First-principles data

crystal & system & functional & remark & result \\
\hline
orthorhombic Hf0.5Zr0.5O2 between W(001) electrodes & W atom (bonded to 1 F at 2.20 Å and 7 W at 2.60 to 3.28 Å; bonded to the added F; in the electrode's outer plane that the polarization points towards) at F on O's site (2.1 Å into the orthorhombic Hf0.5Zr0.5O2 from the electrode's outer plane that the polarization points towards) in a stack & LAK ΔSCF on r2SCAN geometries & atoms' shifts narrowly missed their lab check; one small model of the interface & W 4f7/2 BE (vs. E$_F$, calibrated to one measured line) 30.84 eV; W 4f core-level shift relative to the mean binding energy inside the defect-free electrode -0.17 eV \\
4H-SiC(0001), with one OH on each top Si atom & W atom (in F5W; bonded to 5 F, and to O of the surface) of the adsorbed product of the step O-H* + WF6 → O-WF5* + HF, coverage 1.02 per nm² & PBEsol ΔSCF on r2SCAN+rVV10 geometries & its lab check passed, but had no case like this; an idealized termination; its calibration, in a metal, may not carry over; the product may have lower forms; less sure, as electrons probably drifted into a level that the hole pulls down; functionals disagree widely; less sure for a transition metal in a compound & W 4f7/2 BE (vs. E$_{vac}$ of the adsorbate-free surface, one-point calibration to experiment) 41.15 eV \\
hydroxylated (0001) surface of α-Al$_2$O$_3$ with a bridging OH density of 15.3 nm⁻² & W atom (in Cl3W; bonded to 3 Cl, and to 3 O of the surface) of the adsorbed product of the step O-H* + O-WCl4* → (O)2WCl3* + HCl (earlier: WCl5 binds at O-H and loses Cl as HCl), adsorbed at an areal density of 0.73/nm² & HSE06 ΔSCF on r2SCAN+rVV10 geometries & its lab check passed, but had no case like this; its calibration, in a metal, may not carry over; the product may have lower forms; less sure, as electrons probably drifted into a level that the hole pulls down; about the mean of a spin-split line; less sure for a transition metal in a compound & W 4f7/2 BE (vs. E$_{vac}$ of the adsorbate-free surface, one-point calibration to experiment) 38.88 eV \\
bare W(110) & surface W atom (bonded to 10 W, and to Cl of the adsorbate; level with the adsorbate-free surface's top heavy atom; one of 8 alike) beside reacted SnCl4 (split into Sn (on W) and 4 × Cl (on W)), coverage 0.88 per nm² & PBEsol ΔSCF on r2SCAN+rVV10 geometries & its lab check passed, but had no case like this; other products may be lower & W 4f7/2 binding energy (referenced to the Fermi level, calibrated to one measured line) 31.26 eV; W 4f7/2 relative binding energy (substrate line set to zero) -0.13 eV \\